crystal; case; theory; remark; valence band offset (HfSe2 VBM minus polar-layer VBM) [eV]; E_VBM(HfSe2) − E_vac(below the polar layer) [eV]; conduction band discontinuity, E_c(HfSe2) − E_c(polar layer) [eV]; E_C of HfSe2 relative to E_vac on the polar-layer side of the stack [eV]
monolayer HfSe2 on a polar monolayer of α-In2Se3-type In2Te3; 2×2 on √3×√3 cells, rotated by 30°, the polar layer strained to fit, the polar layer's dipole away from HfSe2, which lies on its sixfold side; optB86b-vdW; not checked against measurements; 0.023; -4.686; -0.157; -4.214